formula & system & theory & remark & result \\
\hline
SiH$_{4}$* → SiH$_{3}$* + H* over Si-terminated CoSi$_{2}$(111) in the presence of 1.8 PF$_{3}$ per nm² & surface cell area 1.12 nm² & rev-vdW-DF2 & - & Si-H separation at the saddle point for the dissociating bond 1.54 Å; TS imaginary mode frequency with a frozen slab (absolute value) 145 cm⁻¹; Bader charge on the adsorbate in the transition state (net) 0.03 e; zero-point energy contribution to the forward activation barrier -0.04 eV \\
the reaction SiH3CH3* → SiH2CH3* + H* on Ni-terminated δ-Ni2Si(100) (axes b < a < c) precovered with 2.9 CH2CHCH2 per nm² & 1.05 nm² cell & rev-vdW-DF2 & the layer rearranges into a higher form than its reference, and a lower one may exist & Si-H separation at the saddle point for the dissociating bond 2.10 Å; TS imaginary mode frequency with a frozen slab (absolute value) 109 cm⁻¹; Bader charge on the adsorbate in the transition state (net) -0.06 e; zero-point energy contribution to the forward activation barrier -0.04 eV \\
SiH$_{3}$Cl* → SiH$_{2}$Cl* + H* over Si-terminated NbSi$_{2}$(10$\bar{1}$2) in the presence of 3.9 N(CH$_{3}$)$_{2}$ per nm² & surface cell area 1.53 nm² & rev-vdW-DF2 & the layer rearranges into a higher form than its reference, and a lower one may exist & Si-H separation at the saddle point for the dissociating bond 1.96 Å; TS imaginary mode frequency with a frozen slab (absolute value) 349 cm⁻¹; Bader charge on the adsorbate in the transition state (net) -0.80 e; zero-point energy contribution to the forward activation barrier -0.09 eV \\
SiHCl$_{3}$* → SiCl$_{3}$* + H* on Si-terminated tetragonal WSi$_{2}$(112) with 14.5 preadsorbed Si atoms/nm² & surface cell area 1.24 nm² & rev-vdW-DF2 & the search may have missed a lower arrangement of the layer & Si-H separation at the saddle point for the dissociating bond 1.53 Å; TS imaginary mode frequency with a frozen slab (absolute value) 121 cm⁻¹; Bader charge on the adsorbate in the transition state (net) -0.23 e; zero-point energy contribution to the forward activation barrier -0.05 eV \\
dissociation of adsorbed cyclo[CH(SiH)CHCHCHCH] into cyclo[CH(Si)CHCHCHCH]* and H* on Si/Ti-terminated Ti$_{5}$Si$_{3}$(0001) & - & rev-vdW-DF2 & the program warned about an electronic state; the barrier may be too low, as DFT didn't follow the whole path; the barrier may be far too high, as the path may not begin at the reactant's lowest pose & Si-H separation at the saddle point for the dissociating bond 2.37 Å; TS imaginary mode frequency with a frozen slab (absolute value) 124 cm⁻¹; zero-point energy contribution to the forward activation barrier -0.06 eV \\
the reaction Si2H6* → SiH3SiH2* + H* on Si-terminated C54-TiSi2(111) precovered with 10.3 CH3 per nm² & 1.36 nm² cell & rev-vdW-DF2 & the layer has a lower arrangement that the search missed; the surface itself rearranges; counts from the reactant's rearranged layer; may include a further rebuilding of the surface; the barrier may be too low, as DFT didn't follow the whole path & Si-H separation at the saddle point for the dissociating bond 2.34 Å; TS imaginary mode frequency with a frozen slab (absolute value) 100 cm⁻¹; Bader charge on the adsorbate in the transition state (net) -0.68 e; zero-point energy contribution to the forward activation barrier -0.08 eV \\
Si$_{3}$H$_{8}$* → SiH$_{3}$SiHSiH$_{3}$* + H* on F-precovered, Si-terminated Mo$_{3}$Si(110) (14.8 F/nm²) & surface cell area 1.35 nm² & rev-vdW-DF2 & the surface itself rearranges; counts from the reactant's rearranged layer; may include a further rebuilding of the surface & Si-H separation at the saddle point for the dissociating bond 2.15 Å; TS imaginary mode frequency with a frozen slab (absolute value) 173 cm⁻¹; Bader charge on the adsorbate in the transition state (net) -0.05 e; zero-point energy contribution to the forward activation barrier 0.00 eV \\
SiH(CH$_{3}$)$_{3}$(ads) → Si(CH$_{3}$)$_{3}$(ads) + H(ads) on Mo(110) at a Cl precoverage of 8.0 nm⁻² & surface cell area 1.12 nm² & rev-vdW-DF2 & the layer rearranges into a higher form than its reference, and a lower one may exist & Si-H separation at the saddle point for the dissociating bond 1.89 Å; TS imaginary mode frequency with a frozen slab (absolute value) 313 cm⁻¹; Bader charge on the adsorbate in the transition state (net) -0.13 e; zero-point energy contribution to the forward activation barrier -0.05 eV \\